Simulation summary

r2SCAN on HSE06 geometries gives the N_O-Y_Ti complex in anatase (O₂Ti) (charge -1, spin 1/2, about C2v symmetry, nucleus: Y with 5 O at 2.12 to 2.24 Å and 1 N at 2.34 Å, part of the defect, 2.34 Å from the atom with the most spin) (remark: this charge is never the stable one) a Voronoi atomic spin population ρ of 0.007 electrons.
RPBE//r2SCAN+rVV10 gives the reaction Ga (second layer) + Ge (top layer) → Ga (top layer) + Ge (second layer) (direct exchange between the top two layers; the two bonded atoms swap places directly, with no adatom or vacancy to help) on clean Ge(001)-(2×1) (surface cell area 2.56 nm²) (remark: not checked against measurements) a reverse activation energy, taken as the largest rise from a minimum to a saddle point of 1.21 eV.
rev-vdW-DF2 predicts that Al(CH₃)₂* on Al-terminated Al₃Ta(110) precovered with 17.2 Al*/nm² (1.4 nm² surface supercell) has an adsorbate net charge from Bader charge analysis of 0.04 e, a work function change upon adsorption, ΔΦ of -0.03 eV and a top harmonic vibrational frequency of the adsorbed species of 3008 cm^-1.
rev-vdW-DF2 gives an ordered monolayer of the phosphonic acid C6H6F9O3P (R-PO(OH)2 → RPO3H* + ½ H2, R = 1H,1H,2H,2H-perfluorohexyl) on bare Al(111) (2.9 molecules per nm², 1 per cell) (remark: this kind of calculation missed its lab check; such tilts were far too large) a chain tilt θt away from the perpendicular to the surface of 51 °.
LAK on r2SCAN geometries gives an In atom (bonded to 6 O at 2.05 to 2.36 Å) in a-InGaZnO (In:Ga:Zn = 3:1:1) (undefected host, quenched structure no. 7) (remark: such values missed their lab check, which had only other elements; a learned potential made the glass) a nuclear quadrupole interaction constant C_Q(¹¹⁵In) of 283 MHz.
r2SCAN meta-GGA gives an extra Br atom in amorphous Ti37Al27C36 (in one cell, at the most stable site, with nearby atoms Al 2.51, Ti 2.62, Ti 2.66, Ti 2.74 Å away) (remark: a most stable site has a host atom moved to another place, and a lower one may have been missed; a learned potential made the glass) an approximate partial atomic volume of bromine of 28.3 Å^3 and a displacement of the most displaced host atom (C) of 3.47 angstrom.
r2SCAN ΔSCF on r2SCAN+rVV10 geometries predicts that a C atom (in C2H6GaO; bonded to 2 H, C and Ga) of the adsorbed product of the step O-GaEt2* + H2O → O-GaEt(OH)* + C2H6 (earlier: GaEt3 binds at O-H and loses Et as C2H6) on hydroxylated m-HfO₂(1̄11) with terminal and bridging OH coverages of 2.3 and 2.3 nm⁻² (adsorbate coverage of 0.76 per nm²) (remark: its lab check passed, but had no case like this; the product may have lower forms) has an EB(C 1s) (adsorbate-free surface E_vac = 0, calibrated to one experimental line) of 289.60 eV.
r2SCAN+rVV10 gives a stepped Pt(100) surface with a single Cr adatom at a close-packed step a closest Pt contact distance at the base of the step of 2.52 angstrom, an AIM atomic charge at the step's foot of 1.04 e and a magnitude of the Hirshfeld-partitioned spin moment at the step foot of 3.57 μ_B.
optB88-vdW//rev-vdW-DF2 predicts that adsorbed OH on tetragonal WSi₂(112) (Si termination, 12.9 O/nm² preadsorbed) (1.24 nm² surface supercell) (remark: the same calculation in rev-vdW-DF2 missed its lab check on clean surfaces; the surface itself rearranges; the layer rearranges into a higher form than its reference, and a lower one may exist; may include a further rebuilding of the surface) has a formation energy ΔEf with respect to gaseous H₂O and H₂ of -1.76 eV and a change in adsorption energy relative to the clean surface (positive = weaker binding) of -0.31 eV.
HSE06 on r2SCAN geometries predicts that a Zn atom (bonded to 4 O; 3.77 Å from the defect) at interstitial H (charge +1; as a hydroxyl; nearest metals Zn at 2.3 Å, Zn at 2.4 Å, In at 2.5 Å, Zn at 2.5 Å and Zn at 2.6 Å) in amorphous In-Zn oxide (In:Zn = 1:2) (remark: such values missed their lab check; a learned potential made the glass) has a nuclear quadrupole coupling constant C_Q of ⁶⁷Zn of 31.9 MHz.
ωB97M-V//ωB97X-D3(BJ) predicts that the gas-phase dissociation CuCl(NCMe)⁻ (rearranged) → CuCl⁻ + MeCN (NCMe: acetonitrile) (remark: not checked against measurements; the ion may have a lower form) has an energy change on dissociation at 0 K of 0.89 eV.
r2SCAN with half a core hole gives an O atom (neighbours Ga at 1.89 Å (which has 5 O), Zn at 2.11 Å (5 O), In at 2.13 Å (6 O), In at 2.25 Å (6 O)) in amorphous InGaZnO4 (cooled at 3 K/ps) (defect-free, quenched sample 8, 1 eV broadening, energy scale calibrated to ZnO's measured peak) (remark: not checked against measurements; a learned potential made the glass) an O K-edge absorption cross section at the 1st of 3 peaks of 1.23 Mb, an O K-edge absorption cross section at the 2nd of 3 peaks of 0.93 Mb and an O K-edge XANES intensity at the top of peak 3 of 3 (as a cross section) of 0.76 Mb.
HSE06 hybrid DFT predicts that the Pt_Si-Zn_Si complex in c-Si (lowest-energy configuration for each charge state) has a lowest eigenvalue of the elastic dipole tensor in charge state 0 (positive for lattice expansion) of -4.8 eV, a middle principal value of the elastic dipole tensor Pij at q = 0 (positive = expands the crystal) of 0.6 eV and a largest principal value of the elastic dipole tensor in charge state 0 (positive for lattice expansion) of 0.6 eV.
r2SCAN with HSE06 band edges predicts that the P_Mg defect in ordered Mg₀.₂₅Zn₀.₇₅Se (P4̄3m) (alloy with an ordered atomic arrangement) (remark: an unsure finite-size correction; a charge may not be stable; the host's gap may be too narrow) has a transition level ε(3+/2+) measured from the VBM of 0.42 eV and a transition level ε(3+/2+) measured down from the CBM of 2.22 eV.
r2SCAN+rVV10 predicts that La,Y-codoped t-Hf₀.₅Zr₀.₅O₂ (P42/nmc) with 6.25% La and 6.25% Y on the cation sublattice and 3.12% of O sites vacant for charge compensation (fully relaxed Hf₁₄Zr₁₄La₂Y₂O₆₂ supercell, one special quasi-random structure) has a mass density of 7.973 g/cm^3 and an effective polar vibrational mode frequency of 220 cm^-1.
HSE06 hybrid DFT gives the Be_Li defect in LiNbO3-type LiO₃Ta (chemical potentials referenced to the elemental phases) (remark: a lower state may be missing; not checked against measurements) a formation energy with the Fermi level at midgap of -0.45 eV, an equilibrium charge state for a mid-gap Fermi level of 1 e and a defect formation energy ΔHD,q (q = +1, EF = EV) of -3.16 eV.
r2SCAN on HSE06 geometries gives Mg on Si's site next to Sc on Si's site in 4H-SiC (P63mc) (4H polytype, charge -1, spin 1, on the hexagonal site of Si and the quasi-cubic site of Si, about C1 symmetry, nucleus: Si with 4 C at 1.80 to 1.89 Å, 1.8 Å from the atom with the most spin) (remark: the ground state is unsure; the isotropic part lacks core polarization) an A_iso(²⁹Si) of 13.4 MHz and a ²⁹Si anisotropic hyperfine parameter b (with A∥ = a + 2b) of 0.24 MHz.
PBEsol on HSE06 geometries predicts that the Ge_Al-V_Al complex in 2H-AlN (charge +1, spin 3/2, about Cs symmetry, nucleus: N with 3 Al at 1.88 Å, 3.48 Å from the atom with the most spin) has an isotropic ¹⁴N hfcc of 6.30 MHz, a dipolar hyperfine coupling T of ¹⁴N (A∥ = A_iso + 2T) of 10.2 MHz, a CQ(¹⁴N) of 4.44 MHz and a Voronoi atomic spin population ρ of 0.683 electrons.
HSE06 hybrid DFT gives substitutional hydrogen on an oxygen site, H_O, in amorphous gallium tin zinc oxide (Ga:Sn:Zn = 1:2:4) (remark: a learned potential made the glass; not checked against measurements) a σ over sites of the H insertion energy per atom, from H₂ gas into the vacancy, empty charge state 0, filled charge state +1, EF = CBM of 0.32 eV and a σ over sites of the H insertion energy per atom, from H₂ gas into the vacancy, empty charge state +2, filled charge state +1, EF = CBM of 0.37 eV.
HISS predicts that an N dangling bond (backed by two Si) near the interface of Si3N4 on GaN(1-100) (3.4 Å into the amorphous Si3N4 from interface 2, total charge 0, reaction: N• + H2 → N-H + H) (remark: one path at one site in one model; not checked against measurements) has a ΔE_rxn (separated reactants → separated products) of -0.42 eV.
LAK on r2SCAN geometries gives a Zn atom (bonded to 4 O; 3.56 Å from the defect) at an O vacancy with one H 2.0 Å away (charge -1; as H on metal; the missing O was bonded to 1 In and 2 Ga; the metals nearest to the vacant site are In at 1.5 Å, Ga at 2.0 Å, Ga at 2.6 Å, Zn at 3.3 Å and Ga at 3.4 Å) in a-InGaZnO (In:Ga:Zn = 2:3:1) (remark: such values missed their lab check; a learned potential made the glass; it may ionize in a larger cell; metals trap two of the electrons, and in HSE06 such forms are almost never as stable as charge +1) a nuclear quadrupole coupling constant C_Q of ⁶⁷Zn of -24.2 MHz.
PBEsol ΔSCF on r2SCAN+rVV10 geometries predicts that a surface Si atom (bonded to 2 Ge, and to 2 O of the adsorbate; 1.2 Å below the adsorbate-free surface's top heavy atom) beside reacted O2 (split into O (on Si) and O (on Ge and Si)) on (100)-oriented Si₀.₅Ge₀.₅ with a bare surface (tilted dimers, p(2×2) superstructure) (adsorbate coverage of 0.82 per nm²) (remark: one random arrangement of the alloy; other products may be lower) has an EB(Si 2p3/2) (adsorbate-free surface E_vac = 0, calibrated to one experimental line) of 105.66 eV and a binding energy offset of the silicon 2p3/2 photoemission peak from the substrate's own peak of 1.37 eV.
HSE06 hybrid DFT predicts that B on Sb's site in Al2SbAs (P-4m2) (an ordered alloy, with the pure elements as reservoirs) (remark: not checked against measurements) has a formation energy with the Fermi level at midgap of 2.54 eV, an equilibrium charge state for a mid-gap Fermi level of -2 e, a defect formation energy ΔHD,q (q = 0, EF = EV) of 3.36 eV and a defect formation energy ΔHD,q (q = -2, EF = EV) of 3.88 eV.
HSE06-D3(BJ)//r2SCAN+rVV10 predicts that the etch step (*O)3SiF + H2O(g) → (*O)2SiF(OH) + *OH (H2O breaking the Si-O back bond; biaxially strained by -2%) on α-cristobalite SiO₂(101) slab terminated by 4.9 single Si–OH groups per nm² of surface (1.57 nm² supercell) has a computed Eg of the thin slab before reaction, surface states included of 7.83 eV, a vacuum-aligned HOMO level of the starting slab of -9.21 eV, a vacuum-aligned LUMO level of the starting slab of -1.37 eV, a computed band gap of the thin slab at the transition state, including surface states of 7.38 eV and a computed HOMO–LUMO gap of the thin slab with the reaction products adsorbed, including surface states of 7.45 eV.
rev-vdW-DF2 predicts that the reaction Ir(C2H4)2(acac)* → Ir(CH3C(O)CC(CH3)O)(C2H4)2* + H* on Ir(211) precovered with 7.7 CO per nm² (1.82 nm² cell, acac: acetylacetonate) has a transition-state C–H bond length for the bond being broken of 1.51 angstrom, a rigid-slab imaginary frequency at the first-order saddle point, given as a positive number of 626 cm^-1, a q_ads(TS), net Bader charge of 0.31 e and a change in forward activation energy on including zero-point energy of -0.21 eV.
RPBE//rev-vdW-DF2 predicts that the surface reaction Si₂H₆(ads) → SiH₃SiH₂(ads) + H(ads) on Co/Si-terminated CoSi(100) initially covered with 8.5 Cl adatoms per nm² (1.17 nm² surface supercell) (remark: the surface itself rearranges; the layer rearranges into a higher form than its reference, and a lower one may exist) has a reverse activation energy relative to the separately adsorbed products of 0.14 eV.
TASK gives an O vacancy near the interface of orthorhombic HfO₂(100) on amorphous SiO₂ (0.3 Å from interface 1 on the o-HfO₂ side, site with 2 Hf and 1 Si neighbours) (remark: one site in one model; a metastable level in HSE06; includes a wider rearrangement of the stack; the same calculation in HSE06 missed its lab check) a CTL (+2/+1) relative to the o-HfO₂ VBM of 4.38 eV and a CTL (+1/0) relative to the o-HfO₂ VBM of 2.38 eV.
optB86b-vdW on r2SCAN geometries gives the Co_Si defect in Si₂Ti (Cmcm) (lowest-energy inequivalent site) (remark: not checked against measurements) a solution energy of Co relative to bulk Co and bulk Si of -0.19 eV.
DFT (PBEsol) gives Cu substituting for Al at the Σ7 (321)[-111] symmetric tilt grain boundary in CsCl-type RuAl (one solute atom per 1.00 nm²) (remark: not checked against measurements) a segregation energy at the most stable site, relative to a substitutional site in bulk RuAl (negative = favorable segregation) of -0.41 eV.
r2SCAN meta-GGA predicts that an O atom (neighbours Ga at 1.84 Å (which has 4 O), Ga at 1.86 Å (4 O), Ga at 1.87 Å (3 O); 2.72 Å from the defect) at interstitial H (charge -1; as H on metal; nearest metals Ga at 1.5 Å, Ga at 2.6 Å, Ga at 2.6 Å, Ga at 2.7 Å and Ga at 3.4 Å) in am-Ga₂O₃ (remark: such values missed their lab check; a learned potential made the glass; usually not the lowest form at this charge) has a nuclear quadrupole coupling constant C_Q of ¹⁷O of 5.30 MHz and a quadrupolar asymmetry parameter ηQ of 0.22.
r2SCAN meta-GGA gives an O atom (bonded to 2 In and 1 Ga; 3.69 Å from the defect) at interstitial H (charge +1; as a hydroxyl; nearest metals In at 2.4 Å, In at 2.4 Å, In at 3.0 Å, Ga at 3.1 Å and Ga at 3.1 Å) in amorphous In-Ga oxide (In:Ga = 2:1) (remark: such values missed their lab check; a learned potential made the glass; the sign means little, as η is near 1) a nuclear quadrupole coupling constant C_Q of ¹⁷O of 4.75 MHz and a quadrupolar asymmetry parameter ηQ of 0.94.
harmonic transition-state theory on r2SCAN+rVV10//rev-vdW-DF2 gives SiH₃Cl* → SiH₃* + Cl* on Si-terminated IrSi(011) (b < a < c) with 19.1 Ir nm⁻² preadsorbed (1.57 nm² surface supercell) (remark: the same calculation in rev-vdW-DF2 missed its lab check on clean surfaces' barriers; the path may rise further; only an estimate, as no saddle converged; may be too fast, as any rise to the separated fragments isn't counted; a reactant or product has no intact minimum; further bonds break past the saddle) a common logarithm of the reaction probability per molecule striking the surface from the gas at 300 °C of 0.0.